CrSbO4 [I41md] (start: HSE06) was studied in spin-polarised G0W0@HSE06, where its separation between the conduction band edge and the lowest unoccupied d level in G₀W₀ starting from HSE06 equals 1.33 eV.
Within HSEsol, orthorhombic cesium tetraiodoaluminate [Pnma, No. 62] is found to have a magnetization M of 0.00 Bohr magnetons per atom.
Within r²SCAN+U, orthorhombic Sr₂CrO₃ [Imm2, No. 44] is found to have a maximum local magnetic moment of 2.78 Bohr magnetons, a saturation magnetization of 0.00 T and a min(E_non-FM) − E_FM of -231.6 meV per magnetic atom.
Within DFT-HSE06, hexagonal yttrium fluoride [P6₃/mmc, No. 194] is found to have a ΔH_f of -4.25 eV per atom. In experiments on YF3 (Pnma), the formation enthalpy is -1718.8 kJ/mol (298 K).
Within rev-vdW-DF2, rhombohedral InSbSe₃ [R3m, No. 160] is found to have a theoretical smallest direct bandgap minus fundamental bandgap of an isolated layer of 0.69 eV, an isolated-layer ionization energy IE (work function if metallic) of 5.41 eV, a vacuum-level shift from one side of a freestanding layer to the other of 0.88 eV, a theoretical E_g(monolayer) − E_g(bulk) of -0.17 eV and a net sheet magnetisation of a free-standing layer of 0 μB per nm².
Within DFT-r2SCAN, trigonal Nb₃Mn₈Al [P3m1, No. 156] is found to have a ΔH_f of -0.07 eV per atom.
tetragonal GdMgSn [I4/mmm, No. 139] was studied in DFT-r2SCAN, where its bulk modulus B_0 equals 60 GPa.
Within r²SCAN+rVV10, tetragonal Th₂ScH₆ [I4/mmm, No. 139] is found to have a magnetization M of 0.00 Bohr magnetons per atom.
MnZr2Cl6 [C2/m] was studied in r²SCAN+U, where its ΔH_f equals -1.81 eV per atom.
Within DFT-r2SCAN, cubic MnCoZnGe [F-43m, No. 216] is found to have a ΔH_f of 0.07 eV per atom.
Within G0W0 with spin-orbit coupling, trigonal BaSrHg₂O₄ [P-3m1, No. 164] is found to have a theoretical band-gap energy of 4.57 eV.
tetragonal CsScF₄ [P4/mmm, No. 123] was studied in r²SCAN+rVV10, where its ΔH_f equals -3.93 eV per atom.
orthorhombic TiCuAl [Cmcm, No. 63] was studied in DFT-PBE, where its ΔH_f equals -0.33 eV per atom.
Within DFT-r2SCAN, rhombohedral AcCoO₃ [R-3c, No. 167] is found to have a magnetization M of 0.40 Bohr magnetons per atom.
cubic U₄CN₃ [Pm-3m, No. 221] was studied in DFT-PBEsol, where its non-f band gap (PBEsol, valence from the Hubbard-I limit) equals 0.0 eV.
CsNa11Th6F36 [R3] was studied in DFT-r2SCAN, where its density equals 5.35 g/cm³, its energy relative to competing phases equals 27 meV per atom and its cohesive energy equals 5.29 eV per atom.